According to DFT (r2SCAN), Al(Cu) Σ11 (113)/[1-10] symmetric tilt grain boundary, fcc Al host with Cu at the boundary (1 solute atom per 0.93 nm²) (remark: this method missed its lab check) has a minimum segregation energy over all sites, relative to a substitutional site in bulk Al (negative if bound) of -0.05 eV.